Computed values

SCAN+rVV10 predicts that substitutional Si on the In site (SiIn) in B2 RhIn (6.25% Si doping) has a density of states N(E) averaged over approximately E$_F$ ± 0.4 eV of 0.517 states/eV per atom. r2SCAN+D3(BJ) gives a neutral vacancy on the Pd sublattice (VPd) in PdAu$_3$ (space group No. 25) (cell size N$_{atoms}$ = 32) a density of states N(E) averaged over approximately E$_F$ ± 0.4 eV of 0.325 states/eV per atom. rVV10 predicts that substitutional S on the Se site (SSe) (site 4 of 6) in ordered PtSe$_{1.2}$Te$_{0.8}$ (space group No. 156) (site fraction 1/18) has a density of states N(E) averaged over approximately E$_F$ ± 0.4 eV of 0.359 states/eV per atom. HSE gives SrNi$_3$Ge$_2$ (space group No. 194) a density of states N(E) averaged over approximately E$_F$ ± 0.4 eV of 0.375 states/eV per atom. r2SCAN+rVV10 gives Hf$_4$NiPd$_7$Sn$_4$ (space group No. 215) a density of states N(E) averaged over approximately E$_F$ ± 0.4 eV of 0.384 states/eV per atom. r²SCAN predicts that Hf2Zr2MoC5 (space group R3m) has a density of states N(E) averaged over approximately E$_F$ ± 0.4 eV of 0.214 states/eV per atom. r²SCAN predicts that W2TiMoTe8 (space group P3m1) has a density of states N(E) averaged over approximately E$_F$ ± 0.4 eV of 0.230 states/eV per atom. v2-sregTM predicts that Ca$_2$Ag$_2$Al$_5$Ga (space group No. 38) has a density of states N(E) averaged over approximately E$_F$ ± 0.4 eV of 0.344 states/eV per atom. GGA-PBEsol gives Si substituting for Al in Cu2Sb-type MnAlGe (space group P4/nmm) (1 in 8) a density of states N(E) averaged over approximately E$_F$ ± 0.4 eV of 0.552 states/eV per atom, a spin polarisation of the electronic states near the Fermi level of -43.31 %, a total spin moment m$_s$ of the cell of 11.6 Bohr magnetons and a maximum local spin moment of 1.748 Bohr magnetons. GGA-PBEsol gives a neutral vacancy on the Nb sublattice (VNb) (site 1 of 2) in TiNbN$_2$ (space group No. 10) (cell size N$_{atoms}$ = 24) a density of states N(E) averaged over approximately E$_F$ ± 0.4 eV of 0.379 states/eV per atom. HISS gives substitutional S on the B site (SB) (6-fold site) in Ru$_2$B$_3$ (space group No. 194) (site fraction 1/24) a density of states N(E) averaged over approximately E$_F$ ± 0.4 eV of 0.122 states/eV per atom. optB88-vdW gives a neutral Cu vacancy (site 1 of 3) in Sr2Cu4GaSn3 (space group P-4m2) (30-atom cell) a density of states N(E) averaged over approximately E$_F$ ± 0.4 eV of 0.459 states/eV per atom. vdW-DF-cx gives Cu substituting for Zn (6-fold site) in Ca3PtZn8 (space group R-3m) (1 in 32) a density of states N(E) averaged over approximately E$_F$ ± 0.4 eV of 0.423 states/eV per atom. LDA predicts that MgGa$_3$ (space group No. 221) (remark: doubtful) has a density of states N(E) averaged over approximately E$_F$ ± 0.4 eV of 0.411 states/eV per atom. r²SCAN gives the neutral Li interstitial ($\mathrm{Li_{i}}$) in HfWTi$_2$O$_8$ (space group No. 12) (cell size N$_{atoms}$ = 36) (remark: doubtful) a density of states N(E) averaged over approximately E$_F$ ± 0.4 eV of 0.293 states/eV per atom, a spin polarisation of the electronic states near the Fermi level of 74.75 % and a total spin moment m$_s$ of the cell of 6.999 Bohr magnetons. GGA-PBEsol gives substitutional Hg on the Au site (HgAu) (next to 7 Au and 3 In) in Au$_7$In$_3$ (space group No. 165) (site fraction 1/42) a density of states N(E) averaged over approximately E$_F$ ± 0.4 eV of 0.242 states/eV per atom. SCAN+rVV10 predicts that TaRu$_3$ (space group No. 12) has a density of states N(E) averaged over approximately E$_F$ ± 0.4 eV of 0.973 states/eV per atom. HSE gives Ta3Nb8 (space group C2/m) a density of states N(E) averaged over approximately E$_F$ ± 0.4 eV of 1.175 states/eV per atom. GGA-PBEsol predicts that Ta3CuAu2Zn6 (space group Cmmm) has a density of states N(E) averaged over approximately E$_F$ ± 0.4 eV of 0.368 states/eV per atom, a VRH shear modulus G of 57.97 GPa, a modulus of elasticity (Hill average) of 154.8 GPa, a largest normal-mode wavenumber at the simulation cell's Brillouin-zone center of 205.2 cm-1, an excess enthalpy over a mechanical mixture of P4/mmm TaCuZn$_2$ and P4/mmm TaAuZn$_2$ of -4.624 meV per atom and an isotropic Poisson ratio (VRH) of 0.335. BEEF-vdW predicts that substitutional Nb on the Ti site (NbTi) in TiTaGe (space group No. 157) (site fraction 1/9) has a density of states N(E) averaged over approximately E$_F$ ± 0.4 eV of 0.839 states/eV per atom. r2SCAN+rVV10 gives substitutional Fe on the Ni site (FeNi) in LaIr$_3$Ni$_2$ (space group No. 191) (site fraction 1/12) a density of states N(E) averaged over approximately E$_F$ ± 0.4 eV of 0.845 states/eV per atom, a spin polarisation of the electronic states near the Fermi level of -1.08 %, a total spin moment m$_s$ of the cell of 2.621 Bohr magnetons and a maximum local spin moment of 3.042 Bohr magnetons. HSE gives a neutral vanadium-on-Mo antisite defect (site 2 of 3) in Mo$_3$VSe$_3$Te$_5$ (space group No. 156) (cell size N$_{atoms}$ = 36) a density of states N(E) averaged over approximately E$_F$ ± 0.4 eV of 0.201 states/eV per atom, a spin polarisation of the electronic states near the Fermi level of -8.41 %, a total spin moment m$_s$ of the cell of 3.625 Bohr magnetons and a maximum local spin moment of 1.639 Bohr magnetons. r2SCAN+SOC predicts that substitutional Hf on the Ta site (HfTa) (next to 4 Ta and 4 W) in Ta$_4$W$_3$ (space group No. 166) (site fraction 1/16) has a density of states N(E) averaged over approximately E$_F$ ± 0.4 eV of 0.845 states/eV per atom. SCAN gives Y$_2$PtSi$_3$ (space group No. 191) a density of states N(E) averaged over approximately E$_F$ ± 0.4 eV of 0.296 states/eV per atom.